Computed values

At the RPBE level, Sn at the Σ5 (210)[001] symmetric tilt grain boundary in bcc Mo (1.13 solute atoms per nm²) (remark: the same calculation in r2SCAN missed its lab check) shows a min. E<sub>seg</sub>, E(most stable segregation site) − E(most stable site in bulk Mo) of -0.88 eV.
At the DFT-r2SCAN level, Ru at the coincidence-site interface joining Mo(110) to TiN(001) (site of lowest segregation energy, one solute atom per 0.84 nm², near-coincidence match of 12:10 surface cells, in-plane rotation 26.2°, misfit accommodated by straining TiN -1.9% and -4.1%) (remark: an idealized interface, with no sites tried inside the TiN) shows a nearest N neighbor distance of the Ru solute of 2.10 Å, a nearest Mo neighbor distance of the Ru solute of 2.61 Å, a nearest Ti neighbor distance of the Ru solute of 2.72 Å, a Bader charge of the Ru solute of -0.73 e and a Voronoi polyhedral volume of the Ru solute atom of 16.2 Å3.
According to DFT-PBEsol, B-doped rocksalt AlN with 2.08% of the cation sites substituted (fully relaxed, single Al<sub>47</sub>BN<sub>48</sub> SQS) (remark: not checked against measurements) has an a-axis lattice parameter of 4.047 Å.
At the rev-vdW-DF2 level, CH<sub>2</sub>CHCHCO* on Ir(211) (remark: this method missed its lab check) shows an energy of adsorption (negative = exothermic) of -3.54 eV and a formation energy relative to CH<sub>4</sub>(g), H<sub>2</sub>O(g) and H<sub>2</sub>(g) of 2.88 eV.
At the DFT-r2SCAN level, an O atom (bonded to 2 In and 1 Zn; 2.82 Å from the defect) at an O vacancy holding two H (charge +2; as one H on metal and a hydroxyl; the missing O was bonded to 1 In, 1 Ga and 1 Zn; nearest metals Ga at 1.6 Å, Zn at 2.0 Å, Zn at 3.0 Å, In at 3.0 Å and In at 3.6 Å) in a-InGaZnO<sub>4</sub> (low density, 5.24 g/cc) (remark: such values missed their lab check; a learned potential made the glass; the sign means little, as η is near 1) shows a NQCC C_Q for ¹⁷O of 5.59 MHz and an EFG asymmetry parameter η of 0.93.
At the r2SCAN ΔSCF on r2SCAN+rVV10 geometries level, a C atom (bonded to N and 3 C) of intact adsorbed tBuNH2 on bare RuAl (110) substrate (adsorbed at a surface density of 1.00 × 10¹⁴ per cm²) (remark: not checked against measurements) shows an initial-state part of the C 1s shift (relative to C bonded to N and 3 C in gaseous tBuNH2, after adding the adsorbate-free surface's work function) of 1.75 eV.
According to HISS, interstitial O in amorphous In-Ga oxide (In:Ga = 1:1) (at a site where it rests at charge 0 as a peroxide ion, with O bonded to In at 2.19 Å, In at 2.24 Å, Ga at 2.33 Å, and O bonded to Ga at 1.87 Å, In at 2.36 Å) (remark: a learned potential made the glass; not checked against measurements, and a related check on crystals missed; a single hole may be bound too weakly; one site in one model) has an effective U parameter (correlation energy) of 0.08 eV.
According to ωB97M-V//r2SCAN+rVV10, GaAs(110) with one OH on each top Ga and one H on each top As, with adsorbed SiH<sub>4</sub> (molecularly adsorbed at 0.74 per nm²) (remark: not checked against measurements; the surface is metastable, as it has a lower form) has an adsorption energy, defined as E(adsorbate/surface) − E(surface) − E(free adsorbate) of -0.27 eV.
According to ωB97M-V/C-PCM//B3LYP-D4, the aqueous cleavage of the Ga-O bond of Ga(OH)2(H2O)-OSn(OH)3 (a cluster model of an oxide of In, Ga, Zn or Sn, such as IGZO or ITO) by oxalic acid (3 further explicit waters, etchant at 1 mol/L, a path on which the metal first binds the new group) (remark: this method missed its lab check; includes the metal's uptake of water; the metal may hold too few waters; forms with a further bridge, which can be much lower, were left out) has a ΔG of the reactant complex vs. separated reactants (25 °C) of -64.7 kJ mol⁻¹, a ΔG of TS1 for Ga-O bond formation at 25 °C with respect to the separate reactants of -64.2 kJ mol⁻¹, a ΔG of the first intermediate (bond unbroken, new non-aqua ligand on the metal) vs. separated reactants at 25 °C of -78.6 kJ mol⁻¹, a Gibbs energy of the Ga–O bond-forming transition state (TS2) at 25 °C measured from the reactants at infinite separation of -65.3 kJ mol⁻¹, a ΔG of the second intermediate vs. separated reactants (bond intact, new ligand other than H2O on the metal, 25 °C) of -134.8 kJ mol⁻¹ and a ΔG‡ for Ga-O bond cleavage via TS3 measured from the separated reactants at 25 °C of -72.6 kJ mol⁻¹.
According to DFT (LDA), anatase TiO2 ((001) film at +0.5% biaxial strain, space group I41/amd, the ideal anatase cell's axes a ≤ b) (remark: the same calculation in r2SCAN+rVV10 missed its lab check; r2SCAN+rVV10 missed a lab check of how strain shifts anatase's soft mode) has a frequency of the a-polarised soft phonon of 232 cm⁻¹, a b-axis soft-mode frequency of 232 cm⁻¹, a soft TO mode frequency for E ∥ c of 350 cm⁻¹, a soft-mode dielectric strength normalised to the sum over all polar phonons (E ∥ a) of 0.80, a fractional soft-mode contribution to ε<sub>ion</sub> along b of 0.80 and a relative contribution of the soft mode to the lattice dielectric constant along c of 1.
According to PBEsol on HSE06 geometries, interstitial H (charge -1; 5.2 Å into the amorphous SiO2 from the interface; nearest its centre are H at 0.0 Å, Si at 1.5 Å and O at 2.3 Å) in a stack of m-HfO<sub>2</sub>(001) on a-SiO<sub>2</sub> (remark: atoms' shifts narrowly missed their lab check; one small model of the interface) has a mean defect-induced chemical shift of the oxygen 1s binding energy (initial state, 2 atoms, higher-valued of 2 environments at 3.9 Å from the defect centre) of -0.45 eV, a defect-induced initial-state O 1s core-level shift for one atom 4.0 Å from the defect center of -0.73 eV and a defect-induced initial-state Si 2p core-level shift for one atom 4.2 Å from the defect center of -0.58 eV.
At the transition-state theory on r2SCAN+rVV10 level, the reaction [C11H19O2]* + HfCl4 → Cl* + [C11H19O2]HfCl3* at a full inhibitor layer of 2,2,6,6-tetramethyl-3,5-heptanedione (enol) (bound by Hthd + OH* → C11H19O2* + H2O; 1.7 per nm²) on amorphous HfO2 with 6.7 OH per nm² (1.19 nm² cell, gas at 10 Pa) (remark: not checked against measurements; an unconfirmed saddle; one patch of a glass that a learned potential made; with estimated vibrations) shows an Arrhenius activation energy of the reaction from the adsorbed state at 250 °C of 0.17 eV, a log₁₀ of the Arrhenius prefactor for the surface reaction starting from the adsorbed state, in s⁻¹, at 250 °C of 11.4, a log10[k(250 °C)/s⁻¹] for the adsorbed precursor state reacting of 9.8 and a log10 of the site-normalised forward rate (s⁻¹) at 250 °C, reverse step neglected of 0.5.